compound, symmetry, case, theory, remark, result
Ti diffusion along the Σ5 (001) twist grain boundary in fcc Rh, -, -, r²SCAN, this method missed its lab check; may depend on the cell's width, E(Ti interstitial or interstitialcy) − E(most stable Ti state there) 1.70 eV
monoclinic ZrO2, P21/c, "Sc on Zr's site, net spin 2 μB at charge +1 and 1 μB at charge 0, in a metastable form at charge 0", HSE06, the same atoms are lower as another defect; such energies were too low in their lab check, "vertical transition energy for radiative electron capture, initial charge state +1 3.70 eV"
bare In0.5Ga0.5As(110) surface, -, "C atom (bonded to 3 H and Si; one of 3 alike) of intact adsorbed SiMe3(NMe2), adsorbed at an areal density of 0.69/nm²", PBEsol ΔSCF on r2SCAN+rVV10 geometries, not checked against measurements; the alloy is an ordered stand-in, ΔE_B(C 1s) relative to C bound to one Si and 3 H in gaseous (CH3)3SiN(CH3)2 -0.28 eV
Re_5 on clean rutile TiO2(110), -, "most stable structure located, not reacted with the substrate", PBEsol, the same calculation in r2SCAN+rVV10 missed its lab check; rests on an intact structure that is metastable against reacting with the surface; depends on the slab's thickness, island binding energy per atom with respect to well-separated adatoms (> 0 if bound) 2.45 eV; E_(N−1) + E_1 − E_N (adsorbed clusters and isolated adatom) 3.45 eV
HfZrO4, Pc, "La_Hf-Al_Hf, polar orthorhombic, layer-by-layer Hf/Zr ordering on (001), defect charge -2", r²SCAN, such values missed their lab check, "initial-state O 1s core-level binding energy shift relative to the pristine crystal for an atom 2.9 Å from the defect center (higher value of 2 inequivalent site types at that distance) -0.31 eV; initial-state O 1s core-level shift ΔE_B with respect to the perfect crystal for the atom at 3.4 Å from the defect centre -0.48 eV; initial-state O 1s BE shift vs. pristine bulk (one atom at 3.5 Å from the defect center, lower-valued of 2 distinct environments there) -1.01 eV; initial-state O 1s core-level binding energy shift relative to the pristine crystal for an atom 3.5 Å from the defect center (higher value of 2 inequivalent site types at that distance) -0.26 eV; initial-state O 1s core-level shift ΔE_B with respect to the perfect crystal for the atom at 3.8 Å from the defect centre -0.15 eV; initial-state O 1s BE shift vs. pristine bulk (one atom at 4.0 Å from the defect center, lower-valued of 2 distinct environments there) -0.54 eV"
cubic BAs, F-43m, "interstitial Mo, neutral", r2SCAN + T-matrix, not checked against measurements, "lowest resonant phonon-scattering frequency, sharp or broad, from the scattering phase shifts 3.0 THz"
luzonite-type Ga3AlAs4, -, "Re_Al, chemically ordered alloy", r²SCAN, -, "shortest Re–As separation, defect charge +2 2.41 Å; Δr(Re) from the lattice site, q = +2 0.02 Å; shortest Re–As separation, defect charge +1 2.41 Å; Δr(Re) from the lattice site, q = +1 0.01 Å; shortest Re–As separation, defect charge 0 2.41 Å; Δr(Re) from the lattice site, q = 0 0.00 Å"
Cu2Al3, P-3m1, "free-standing 0.61 nm diameter [0001] nanowire, wire stoichiometry Al6Cu4, 10 atoms in the 1D unit cell", PBEsol on rescaled r2SCAN geometries, not checked against measurements; partly reconstructed from the ideal cut, energy per atom relative to the bulk crystal at 0 K 0.928 eV per atom; effective surface energy γ_eff at 0 K (excess energy per nominal area) 1.56 J/m²
an extra La atom in amorphous W4N, -, "relaxed from the largest voids, mean over sites", RPBE on r2SCAN geometries, not checked against measurements; a learned potential made the glass, incorporation energy with respect to bulk La 1.73 eV
c-In2O3, -, "As_O, total magnetic moment 0 μB for q = +5 and 1 μB for q = +4, metastable configuration at q = +5", r²SCAN, it has rearranged away from the named sites; one charge is never the lowest (negative U); an unsure charge correction, ΔQ (+5/+4) 7.41 amu^½ Å; largest atomic displacement between the +5 and +4 charge states 1.05 Å
a 6-atom Bi cluster on bare TaC(100), -, "lowest form found, unreacted with the surface", r2SCAN+rVV10, this method missed its lab check, "island binding energy per atom with respect to well-separated adatoms (> 0 if bound) -0.21 eV; E_(N−1) + E_1 − E_N (adsorbed clusters and isolated adatom) -0.36 eV; average binding energy per atom of the supported cluster, free-atom reference (positive = bound) 2.71 eV; reaction energy for dissociation into adsorbed fragments of 4 and 2 atoms -0.14 eV; reaction energy for dissociation into adsorbed fragments of 3 and 3 atoms 0.15 eV"
solid Cr(C10H10)(CO)3 (C10H10 has SMILES CC1=Cc2ccccc2C1), -, "crystal type: molecular, space group: P212121, formula units per primitive cell: 4", rev-vdW-DF2, this method missed its lab check on differences between like compounds, zero-point energy change on sublimation -4.0 kJ mol⁻¹
"SiO2(101) (α-cristobalite, 4.9 single silanols/nm²)", -, "band of the O-H stretch of OH bonded to Si (one mode per cell) at the reacting site after the step O-HfCl3* + H2 → O-HfHCl2* + HCl (earlier: HfCl4 binds at O-H and loses Cl as HCl), slab model with a cell area of 1.6 nm²", rev-vdW-DF2, such values missed their lab check in r2SCAN+rVV10; the product may have lower forms, harmonic wavenumber 3666 cm^-1
breaking of the In-O bond in [In(OH)3-OSi(OH)3]⁻ (a model cluster for indium silicate) by HF in aqueous solution, -, "explicit solvation by 3 extra H2O, etchant conc. 1 M, alternate mechanism to the lowest found, via initial addition of the new ligand to the metal", r2SCAN-D4/SMD//B3LYP-D4, "this method missed its lab check; the metal has fewer neighbors than in many solids, so may react far more easily than its film; the metal may hold too few waters; ωB97M-V's barriers on metals are below measured ones; forms with a further bridge, which can be much lower, were left out", Gibbs free energy barrier at 25 °C (largest rise from the reactants or any preceding minimum) 20.0 kJ mol⁻¹
F-43m phase of ZnSe with Cl-for-Se substitution at 6.25% of the Se positions (doping level 1.4×10²¹ cm⁻³), -, "non-SOC calculation, ordered array of neutral impurities, host at its undoped r2SCAN lattice constants", r²SCAN, not checked against measurements, calculated host E_g without dopants 1.850 eV
wurtzite GaN, P63mc, "B on Ga's site next to Mn on Ga's site, in its lowest form at each charge", DD-r2SCAN, not checked against measurements, "lowest principal value of the force dipole tensor at defect charge q = +1, Fermi level at the top of the valence band (positive when it dilates the crystal) -21.9 eV; middle principal elastic dipole moment at charge +1, Fermi level at VBM (sign convention: positive expands the crystal) -18.5 eV; largest elastic dipole eigenvalue at charge +1, Fermi energy at the valence-band maximum (positive if the lattice expands) -11.1 eV"
first intermediate species in the splitting of the Si–O linkage of Si(OH)2F–OSi(OH)3 (a molecular cluster model of SiO2) by HF attack in water, -, "4 further explicit waters, etchant at 1 mol/L, associative path; at this point: adduct", ωB97M-V/SMD//B3LYP-D4, -, Si–O(leaving group) Wiberg bond index 0.67; central Si atomic charge (IAO) 1.96 e; IAO partial charge of the leaving oxygen atom -1.02 e
"reconstructed, unterminated β-Si3N4(0001) slab", -, "one impact of a neutral 25 eV N atom, at normal incidence, lateral offsets 1.78 Å from N (0.8 Å down from the top) and 0.46 Å from Si (1.9 Å down from the top), surface at 0 K", r2SCAN+rVV10 on r2SCAN geometries, "not checked against measurements; one trajectory, not a mean", "net reaction energy of the N impact, relaxed slab with N and all ejecta at rest, against the untouched slab and free projectile -1.31 eV"
"aqueous oxidation of the Ge-Ge bond of Ge(OH)2-Ge on an edge of a ten-atom cage cut from germanium and capped with H, as on a (100) face (a cluster model of germanium) by peracetic acid", -, "stepwise oxidative pathway, 1 M etchant, 3 added explicit waters", PBE0-D3(BJ)/SMD//B3LYP-D4, "this method missed its lab check; B3LYP-D4 and ωB97M-V disagree, so the saddle may be misplaced; ωB97M-V's barriers for Ge and SiGe are far above those from measured etch rates", Gibbs free energy barrier at 25 °C (largest rise from the reactants or any preceding minimum) 82.2 kJ mol⁻¹; log10 of the pseudo-first-order Eyring rate constant per bond in s⁻¹ at 25 °C and 1 mol/L etchant -1.6
reaction Co(iPr-dad)2* → Co(CH3CH(CH3)NCHCNCH(CH3)CH3)(iPr-dad)* + H* on Si-terminated CoSi2(111) precovered with 0.7 iPr-dad per nm², -, "1.49 nm² cell, iPr-dad: 1,4-diisopropyl-1,4-diazabutadiene", rev-vdW-DF2, this method missed its lab check on clean surfaces' barriers; any barrier to entering the layer is left out, E_TS relative to the gas-phase reactant -0.32 eV
wurtzite AlN, P63mc, "Ca on Al's site next to Zn on Al's site, charge 0, spin 1, about C1 symmetry, nucleus: Al with 4 N at 1.86 to 1.90 Å, 1.9 Å from the atom with the most spin, the higher in isotropic coupling's size of 2 such", PBEsol on HSE06 geometries, -, ²⁷Al C_Q 4.50 MHz; site spin magnetisation (Voronoi-cell integration) -0.001 electrons
the gas-phase protolysis SiH3N(CH3)2 + HBr → SiH2BrN(CH3)2 + H2, -, -, ωB97X-D3(BJ), -, entropy change from separated reactants to the transition state on the singlet potential energy surface at 298 K and 1 bar -148.3 J/(mol K); change in zero-point energy on going from the free reactants to the singlet transition state 6.1 kJ mol⁻¹
reaction Hf(NH3)CpCl3* → HfCpCl3* + NH3* on Hf/N-terminated HfN(100), -, -, harmonic transition-state theory on optB88-vdW//rev-vdW-DF2, "the same calculation in rev-vdW-DF2 missed its lab check on barriers; an adsorbate's ring lies on the surface, and has nearly left its metal; the barrier may be far too high, as the path may not begin at the reactant's lowest pose", "200 °C forward rate constant, log10(k/s⁻¹) 1.5; 300 °C forward rate constant, log10(k/s⁻¹) 3.5; 400 °C forward rate constant, log10(k/s⁻¹) 4.9"
antiferrodistortive SrTiO3, -, "Os_Ti, charge +1, spin 3/2, about C1 symmetry, nucleus: O with 1 Os at 1.93 Å, 1 Ti at 2.06 Å and 2 Sr at 2.73 to 2.75 Å, 1.93 Å from the atom with the most spin", HSE06, some of the distortion may be the host's own, l = 1 component of the spin population in the atom's PAW sphere 0.114 electrons